At the HSE06 (relaxed in HSE06) level, the fluorine-on-oxygen substitutional defect in amorphous indium-gallium-zinc oxide (In:Ga:Zn molar ratio of 3:1:2) (remark: a learned potential made the glass; not checked against measurements; some sites trap no further electrons; some of its traps are shallow in r2SCAN, and may ionise in a larger cell) shows a site-to-site standard deviation of the +1/-1 thermodynamic transition level of 0.32 eV. According to HISS, an O vacancy holding two H in amorphous In-Ga-Zn oxide (In:Ga:Zn = 3:1:1) (remark: a learned potential made the glass; not checked against measurements) has a site-to-site standard deviation of the +2/0 thermodynamic transition level of 0.29 eV and a SD of the (+2/0) CTL over sites, with any downhill hop taken in both charge states of 0.39 eV. According to HISS, amorphous indium gallium zinc oxide (In:Ga:Zn = 1:4:1 in atomic ratio) with interstitial hydrogen (remark: a learned potential made the glass; not checked against measurements; some of its traps are shallow in r2SCAN, and may ionise in a larger cell) has a site-to-site standard deviation of the +1/-1 thermodynamic transition level of 0.20 eV and a SD of the (+1/-1) CTL over sites, with any downhill hop taken in both charge states of 0.19 eV. At the HSE06 level, H_i in amorphous InGaZnO₄ with a low mass density of 4.75 g/cm³ (remark: a learned potential made the glass; not checked against measurements; the RPA puts such levels lower in energy; some of its traps are shallow in r2SCAN, and may ionise in a larger cell) shows a site-to-site standard deviation of the +1/-1 thermodynamic transition level of 0.20 eV and a SD of the (+1/-1) CTL over sites, with any downhill hop taken in both charge states of 0.19 eV. At the r2SCAN level, an O vacancy holding two H in amorphous In-Ga-Zn oxide (In:Ga:Zn = 1:1:4) (remark: a learned potential made the glass; not checked against measurements; the RPA puts such levels lower in energy) shows a site-to-site standard deviation of the +2/0 thermodynamic transition level of 0.23 eV and a SD of the (+2/0) CTL over sites, with any downhill hop taken in both charge states of 0.24 eV. At the r2SCAN level, the V_O-2H complex in a-GaZnO with Ga:Zn = 5:1 (remark: a learned potential made the glass; not checked against measurements; the RPA puts such levels lower in energy) shows a site-to-site standard deviation of the +2/0 thermodynamic transition level of 0.23 eV and a SD of the (+2/0) CTL over sites, with any downhill hop taken in both charge states of 0.29 eV. According to HSE06, amorphous indium gallium zinc oxide (In:Ga:Zn = 1:1:2 in atomic ratio) with interstitial hydrogen (remark: a learned potential made the glass; not checked against measurements; the RPA puts such levels lower in energy; some of its traps are shallow in r2SCAN, and may ionise in a larger cell) has a site-to-site standard deviation of the +1/-1 thermodynamic transition level of 0.23 eV and a SD of the (+1/-1) CTL over sites, with any downhill hop taken in both charge states of 0.23 eV. At the DD-PBE0 level, H at an interstitial site in amorphous In-Zn oxide (In:Zn = 1:5 at. ratio) (remark: a learned potential made the glass; not checked against measurements; some of its traps are shallow in r2SCAN, and may ionise in a larger cell) shows a site-to-site standard deviation of the +1/-1 thermodynamic transition level of 0.21 eV and a SD of the (+1/-1) CTL over sites, with any downhill hop taken in both charge states of 0.25 eV. According to HSE06, interstitial hydrogen in amorphous In₂O₃ (remark: a learned potential made the glass; not checked against measurements; the RPA puts such levels lower in energy; some of its traps are shallow in r2SCAN, and may ionise in a larger cell) has a site-to-site standard deviation of the +1/-1 thermodynamic transition level of 0.28 eV and a SD of the (+1/-1) CTL over sites, with any downhill hop taken in both charge states of 0.27 eV. At the HSE06 (relaxed in HSE06) level, Cl on O's site in amorphous In-Ga-Zn oxide (In:Ga:Zn = 2:3:1) (remark: a learned potential made the glass; not checked against measurements; some of its traps are shallow in r2SCAN, and may ionise in a larger cell) shows a site-to-site standard deviation of the +1/-1 thermodynamic transition level of 0.41 eV. At the HISS level, N on O's site in amorphous In-Ga oxide (In:Ga = 2:1) (remark: a learned potential made the glass; not checked against measurements, and a related check on crystals missed; a single hole may be bound too weakly) shows a site-to-site standard deviation of the +1/0 thermodynamic transition level of 0.54 eV, a site-to-site standard deviation of the 0/-1 thermodynamic transition level of 0.33 eV, a standard deviation of ε(+1/0) − E_VBM across sites of 0.50 eV and a standard deviation of ε(0/-1) − E_VBM across sites of 0.37 eV. At the DD-PBE0 level, amorphous indium gallium zinc oxide (In:Ga:Zn = 10:1:1 in atomic ratio) with interstitial oxygen (remark: a learned potential made the glass; not checked against measurements, and a related check on crystals missed) shows a site-to-site standard deviation of the 0/-2 thermodynamic transition level of 0.17 eV and a standard deviation of ε(0/-2) − E_VBM across sites of 0.16 eV. According to r2SCAN, the nitrogen-on-oxygen substitutional defect in amorphous indium-gallium-zinc oxide (In:Ga:Zn molar ratio of 5:1:3) (remark: a learned potential made the glass; not checked against measurements, and a related check on crystals missed) has a site-to-site standard deviation of the +1/-1 thermodynamic transition level of 0.25 eV and a standard deviation of ε(+1/-1) − E_VBM across sites of 0.23 eV. According to DD-PBE0, an O vacancy holding two H in amorphous In-Ga-Zn oxide (In:Ga:Zn = 2:1:2) (remark: a learned potential made the glass; not checked against measurements) has a site-to-site standard deviation of the +2/0 thermodynamic transition level of 0.10 eV and a SD of the (+2/0) CTL over sites, with any downhill hop taken in both charge states of 0.16 eV. According to DD-PBE0, O at an interstitial site in amorphous In-Zn oxide (In:Zn = 1:2 at. ratio) (remark: a learned potential made the glass; not checked against measurements, and a related check on crystals missed) has a site-to-site standard deviation of the 0/-2 thermodynamic transition level of 0.26 eV and a standard deviation of ε(0/-2) − E_VBM across sites of 0.23 eV. According to HSE06 (relaxed in HSE06), an O vacancy holding one H in amorphous In-Ga-Zn oxide (In:Ga:Zn = 1:3:2) (remark: a learned potential made the glass; not checked against measurements; the RPA puts such levels lower in energy; some of its traps are shallow in r2SCAN, and may ionise in a larger cell) has a site-to-site standard deviation of the +1/-1 thermodynamic transition level of 0.33 eV and a SD of the (+1/-1) CTL over sites, with any downhill hop taken in both charge states of 0.28 eV. At the HISS level, an O vacancy in amorphous In-Zn oxide (In:Zn = 5:1) (remark: a learned potential made the glass; not checked against measurements; leaves out sites that trap nothing; some of its traps are shallow in r2SCAN, and may ionise in a larger cell) shows a site-to-site standard deviation of the +2/0 thermodynamic transition level of 0.58 eV, a SD of the (+2/0) CTL over sites, with any downhill hop taken in both charge states of 0.49 eV and an inter-site standard deviation of the ε(+2/0) transition level, same-site charge states of 0.49 eV.